compound & symmetry & case & theory & remark & result \\
\hline
TaWMo$_{2}$ & Fm$\bar{3}$m & neutral Mo vacancy, 32-atom cell, from the pure elements & r2SCAN+rVV10 & doubtful: it includes the strain energy of another functional's geometry & formation enthalpy 3.83 eV \\
C15 ZrMo$_{2}$ & - & Nb-for-Mo substitution, 25% Nb & WC & - & average DOS within approximately ±0.4 eV of the Fermi level 0.795 states/eV per atom \\
CrI2 & Cmc21 & sheet, 4 layers & HSE06 hybrid DFT & - & max. atomic spin moment m$_{s}$ 3.831 μ_B \\
ordered Hf$_{0.5}$Ti$_{0.5}$GeSi & F222 & (110) surface plane, 6.5 Å film & DFT (PBEsol) & - & mean NN distance 2.502 Å; slab thickness between the outermost nuclei 6.072 Å; minimum distance between any two atoms 2.424 Å \\